Computed values

PBEsol run on tantalum vanadium nitride Ta3V3N4 (space group No. 99) finished: volume = 10.7 Å3/atom
r2SCAN+D3(BJ) run on titanium molybdenum tin sulfide TiMo2SnS8 (space group No. 10) finished: volume = 19.9 Å3/atom